Calculated properties

AlSeCl7 in P1 / HSE06 hybrid DFT / calculated E_gap 4.11 eV
Ti2VCl6 in C2/m / HSE06 hybrid DFT / calculated E_gap 2.67 eV
K2ThCl6 in P21/c / r²SCAN+rVV10 / calculated E_gap 5.32 eV
Eu2GeRuO8 in P1 / HSE06 hybrid DFT / calculated E_gap 2.17 eV
KCaCu2Cl6 in P-1 / HSE06 hybrid DFT / calculated E_gap 0.00 eV
ScFe4Al8 in I4/mmm / r2SCAN meta-GGA / calculated E_gap 0.00 eV
Ba2Cu2AmNbO8 in P4/mmm / HSE06 hybrid DFT / calculated E_gap 1.41 eV
C12H15NO8S in P21 / HSE06 hybrid DFT / calculated E_gap 6.49 eV
YCu2ScO4 in P-3m1 / r2SCAN meta-GGA / calculated E_gap 2.67 eV
PSe2 in C2/m / HSE06 hybrid DFT / calculated E_gap 0.88 eV
V4N3 in I4/mmm / r2SCAN meta-GGA / calculated E_gap 0.00 eV
AgAlGeS4 in I-4 / HSE06 hybrid DFT / calculated E_gap 3.36 eV